First-principles data

Formula	System	Method	Remark	Result
a bilayer of PtSSe (Se-Pt-S from the bottom) on PtSe2 in AbC AcB stacking	sites lettered from the bottom, anions in capitals, strained to a common lattice	r²SCAN+rVV10	not checked against measurements	valence band edge vs. the vacuum level above the top surface (at 0.24 of the way along Γ→K) -6.201 eV; layer-resolved VBM weight (layer 1, numbered bottom to top) 59 %; layer-resolved VBM weight (layer 2, numbered bottom to top) 41 %; CBM energy vs. the upper vacuum level (at 0.50 of Γ→M) -5.154 eV; share of the CBM partial charge density in layer 1 from the bottom 50 %; share of the CBM partial charge density in layer 2 from the bottom 50 %
monolayer PtS2 supported by a polar CuGaP2Se6 monolayer	√3×√3 on 1×1 cells, rotated by 30°, the polar layer strained to fit, the polar layer's dipole away from PtS2, which lies on its side without the Cu	r²SCAN+rVV10	not checked against measurements; the polarity is only the starting one, as the polar layer doesn't keep both	VBM relative to the vacuum level above, at K of the folded supercell Brillouin zone -5.410 eV; layer-resolved VBM weight (layer 1, numbered bottom to top) 99 %; layer-resolved VBM weight (layer 2, numbered bottom to top) 1 %; conduction band minimum relative to the vacuum above (at 0.67 of the way from Γ to K in the supercell's folded zone) -4.632 eV; share of the CBM partial charge density in layer 1 from the bottom 5 %; share of the CBM partial charge density in layer 2 from the bottom 95 %
AbbA BcA-stacked parallel MgCl2-on-GaS heterobilayer	sites lettered from the bottom, anions in capitals, strained to a common lattice	rev-vdW-DF2 with spin-orbit coupling	not checked against measurements	valence band edge vs. the vacuum level above the top surface (at 0.25 of the way along Γ→K) -6.291 eV; layer-resolved VBM weight (layer 1, numbered bottom to top) 97 %; layer-resolved VBM weight (layer 2, numbered bottom to top) 3 %; conduction band edge at Γ with respect to the vacuum level above the slab -3.900 eV; share of the CBM partial charge density in layer 1 from the bottom 98 %; share of the CBM partial charge density in layer 2 from the bottom 2 %
a bilayer of boron phosphide on MoSSe (S-Mo-Se from the bottom) in AbA Cb stacking	sites lettered from the bottom, anions in capitals, strained to a common lattice	HSE06 on r²SCAN+rVV10 geometries	not checked against measurements	valence band maximum at the K point with respect to the top-surface vacuum level -5.318 eV; layer-resolved VBM weight (layer 1, numbered bottom to top) 67 %; layer-resolved VBM weight (layer 2, numbered bottom to top) 33 %; conduction band minimum at K relative to the top vacuum level -4.155 eV; share of the CBM partial charge density in layer 1 from the bottom 4 %; share of the CBM partial charge density in layer 2 from the bottom 96 %
AbbA BaaB-stacked GaSe-type In2SeTe bilayer, upper layer Te-In-In-Se and lower layer Se-In-In-Te from the bottom	sites lettered from the bottom, anions in capitals	DFT (LDA)	not checked against measurements	valence-band maximum (VBM) vs. vacuum above the slab -5.605 eV; CB edge position vs. top vacuum level -4.793 eV
bilayer of GaSe-type GaInSe2 (Se-In-Ga-Se from the bottom) on GaSe-type GaInSe2 (Se-Ga-In-Se from the bottom) in AbbA CbbC stacking	sites lettered from the bottom, anions in capitals	HSE06 on r²SCAN+rVV10 geometries	not checked against measurements	valence band edge vs. the vacuum level above the top surface (at 0.18 of the way along Γ→K) -5.964 eV; layer-resolved VBM weight (layer 1, numbered bottom to top) 50 %; layer-resolved VBM weight (layer 2, numbered bottom to top) 50 %; conduction band edge at Γ with respect to the vacuum level above the slab -4.039 eV; share of the CBM partial charge density in layer 1 from the bottom 50 %; share of the CBM partial charge density in layer 2 from the bottom 50 %
antiparallel bilayer of H-WTe2 in AbA BaB stacking	sites lettered from the bottom, anions in capitals	optB86b-vdW	not checked against measurements	valence-band maximum (VBM) vs. vacuum above the slab -4.807 eV; CB edge position vs. top vacuum level -3.788 eV
antiparallel CdCl2/ZrSe2 heterobilayer with AbC AcB stacking (CdCl2 on top)	sites lettered from the bottom, anions in capitals, strained to a common lattice	r²SCAN+rVV10	not checked against measurements	valence band edge E_v at the zone centre relative to the vacuum above the top surface -5.964 eV; layer-resolved VBM weight (layer 1, numbered bottom to top) 100 %; layer-resolved VBM weight (layer 2, numbered bottom to top) 0.00 %; CBM at M vs. vacuum (top surface) -5.104 eV; share of the CBM partial charge density in layer 1 from the bottom 100 %; share of the CBM partial charge density in layer 2 from the bottom 0.00 %
bilayer of GaSe-type GaInS2 (S-In-Ga-S from the bottom) on HfSe2 in AbC AccA stacking	sites lettered from the bottom, anions in capitals, strained to a common lattice	r²SCAN+rVV10	not checked against measurements	valence band edge E_v at the zone centre relative to the vacuum above the top surface -5.485 eV; layer-resolved VBM weight (layer 1, numbered bottom to top) 100 %; layer-resolved VBM weight (layer 2, numbered bottom to top) 0.00 %; CBM at M vs. vacuum (top surface) -4.633 eV; share of the CBM partial charge density in layer 1 from the bottom 99 %; share of the CBM partial charge density in layer 2 from the bottom 1 %
antiparallel MgCl2/PtS2 heterobilayer with AbC BaC stacking (MgCl2 on top)	sites lettered from the bottom, anions in capitals, strained to a common lattice	r²SCAN+rVV10	not checked against measurements	valence band edge vs. the vacuum level above the top surface (at 0.25 of the way along Γ→K) -6.522 eV; layer-resolved VBM weight (layer 1, numbered bottom to top) 98 %; layer-resolved VBM weight (layer 2, numbered bottom to top) 2 %; CBM energy vs. the upper vacuum level (at 0.46 of Γ→M) -4.528 eV; share of the CBM partial charge density in layer 1 from the bottom 99 %; share of the CBM partial charge density in layer 2 from the bottom 1 %
monolayer ZrSe2 on a polar monolayer of α-In2Se3-type Al2Se3	1×1 on 1×1 cells, the polar layer strained to fit, the polar layer's dipole away from ZrSe2, which lies on its sixfold side	rev-vdW-DF2	not checked against measurements	valence-band maximum (VBM) vs. vacuum above the slab -5.770 eV; CB edge position vs. top vacuum level -5.377 eV
heterobilayer of antiparallel GaSe-type InS stacked on SnSe2 in the AbC AccA configuration	sites lettered from the bottom, anions in capitals, strained to a common lattice	HSE06 on r²SCAN+rVV10 geometries	not checked against measurements	VBM with respect to the top-side vacuum level (at 0.25 of the way from Γ to M) -6.597 eV; layer-resolved VBM weight (layer 1, numbered bottom to top) 100 %; layer-resolved VBM weight (layer 2, numbered bottom to top) 0.00 %; CBM at M vs. vacuum (top surface) -5.101 eV; share of the CBM partial charge density in layer 1 from the bottom 97 %; share of the CBM partial charge density in layer 2 from the bottom 3 %
a 6-layer stack of MoS2 in AbA BcB CaC AbA CaC BcB stacking	sites lettered from the bottom, anions in capitals	r²SCAN+rVV10	not checked against measurements	valence band edge E_v at the zone centre relative to the vacuum above the top surface -5.435 eV; layer-resolved VBM weight (layer 1, numbered bottom to top) 1 %; layer-resolved VBM weight (layer 2, numbered bottom to top) 8 %; layer-resolved VBM weight (layer 3, numbered bottom to top) 27 %; layer-resolved VBM weight (layer 4, numbered bottom to top) 41 %; layer-resolved VBM weight (layer 5, numbered bottom to top) 21 %
a 6-layer stack of WS2 in AbA BcB CaC BcB AbA BcB stacking	sites lettered from the bottom, anions in capitals	r²SCAN+rVV10	not checked against measurements	valence band edge E_v at the zone centre relative to the vacuum above the top surface -5.291 eV; layer-resolved VBM weight (layer 1, numbered bottom to top) 3 %; layer-resolved VBM weight (layer 2, numbered bottom to top) 20 %; layer-resolved VBM weight (layer 3, numbered bottom to top) 39 %; layer-resolved VBM weight (layer 4, numbered bottom to top) 27 %; layer-resolved VBM weight (layer 5, numbered bottom to top) 9 %
bilayer of GaSe-type GaInSe2 (Se-Ga-In-Se from the bottom) on SnSe2 in AbC AccA stacking	sites lettered from the bottom, anions in capitals, strained to a common lattice	DFT (LDA)	not checked against measurements	valence-band maximum (VBM) vs. vacuum above the slab -6.066 eV; CB edge position vs. top vacuum level -5.583 eV
a parallel bilayer of CdI2-type ZnBr2 on ZrS2 in AbC AbC stacking	sites lettered from the bottom, anions in capitals, strained to a common lattice	rev-vdW-DF2	not checked against measurements	valence-band maximum (VBM) vs. vacuum above the slab -6.564 eV; CB edge position vs. top vacuum level -5.361 eV
bilayer of GaSe-type Ga2SeTe (Te-Ga-Ga-Se from the bottom) on SnSe2 in AbC AccA stacking	sites lettered from the bottom, anions in capitals, strained to a common lattice	rev-vdW-DF2 with spin-orbit coupling	not checked against measurements; rough, as the gap is nearly or fully closed	valence band edge E_v at the zone centre relative to the vacuum above the top surface -5.143 eV; layer-resolved VBM weight (layer 1, numbered bottom to top) 1 %; layer-resolved VBM weight (layer 2, numbered bottom to top) 99 %; CBM at M vs. vacuum (top surface) -5.423 eV; share of the CBM partial charge density in layer 1 from the bottom 93 %; share of the CBM partial charge density in layer 2 from the bottom 7 %
bilayer of HfSSe (S-Hf-Se from the bottom) on ZrS2 in AbC AcB stacking	sites lettered from the bottom, anions in capitals, strained to a common lattice	HSE06 on r²SCAN+rVV10 geometries	not checked against measurements	valence band edge E_v at the zone centre relative to the vacuum above the top surface -6.363 eV; layer-resolved VBM weight (layer 1, numbered bottom to top) 0.00 %; layer-resolved VBM weight (layer 2, numbered bottom to top) 100 %; CBM at M vs. vacuum (top surface) -5.104 eV; share of the CBM partial charge density in layer 1 from the bottom 99 %; share of the CBM partial charge density in layer 2 from the bottom 1 %
CuInP2Se6 monolayer isostructural with monolayer CuInP2S6	at -1% biaxial strain, relaxed from a polar start, dipole pointing up	DFT (LDA)	not checked against measurements	valence-band maximum (VBM) vs. vacuum above the slab -5.422 eV; CB edge position vs. top vacuum level -4.431 eV
antiparallel CdCl2/HfSe2 heterobilayer with AbC BaC stacking (CdCl2 on top)	sites lettered from the bottom, anions in capitals, strained to a common lattice	r²SCAN+rVV10	not checked against measurements	valence band edge E_v at the zone centre relative to the vacuum above the top surface -5.916 eV; layer-resolved VBM weight (layer 1, numbered bottom to top) 100 %; layer-resolved VBM weight (layer 2, numbered bottom to top) 0.00 %; CBM at M vs. vacuum (top surface) -4.913 eV; share of the CBM partial charge density in layer 1 from the bottom 100 %; share of the CBM partial charge density in layer 2 from the bottom 0.00 %
PtSSe/GaS (top/bottom) heterobilayer, AbbA CbA, PtSSe layer sequence Se-Pt-S from below	sites lettered from the bottom, anions in capitals, strained to a common lattice	r²SCAN+rVV10	not checked against measurements	valence band edge vs. the vacuum level above the top surface (at 0.20 of the way along Γ→K) -6.648 eV; layer-resolved VBM weight (layer 1, numbered bottom to top) 8 %; layer-resolved VBM weight (layer 2, numbered bottom to top) 92 %; CBM energy vs. the upper vacuum level (at 0.46 of Γ→M) -4.860 eV; share of the CBM partial charge density in layer 1 from the bottom 3 %; share of the CBM partial charge density in layer 2 from the bottom 97 %
single quintuple layer of In2SSe2 in the α-In2Se3 type with S-In-Se-In-Se atomic sheets from the bottom	the polar form is the one with its fourfold metal below, in the reversed form with its fourfold metal above, on the polar form's lattice	DFT-r2SCAN	not checked against measurements	valence-band maximum (VBM) vs. vacuum above the slab -5.481 eV; CB edge position vs. top vacuum level -4.069 eV
6-layer WSe2 slab in AbA CaC AbA BcB CaC AbA registry	sites lettered from the bottom, anions in capitals	r²SCAN+rVV10	not checked against measurements	valence band edge E_v at the zone centre relative to the vacuum above the top surface -5.142 eV; layer-resolved VBM weight (layer 1, numbered bottom to top) 0.00 %; layer-resolved VBM weight (layer 2, numbered bottom to top) 2 %; layer-resolved VBM weight (layer 3, numbered bottom to top) 9 %; layer-resolved VBM weight (layer 4, numbered bottom to top) 30 %; layer-resolved VBM weight (layer 5, numbered bottom to top) 44 %
bilayer of HfSSe (Se-Hf-S from the bottom) on HfSe2 in AbC BaC stacking	sites lettered from the bottom, anions in capitals, strained to a common lattice	optB86b-vdW	not checked against measurements	valence-band maximum (VBM) vs. vacuum above the slab -5.581 eV; CB edge position vs. top vacuum level -5.212 eV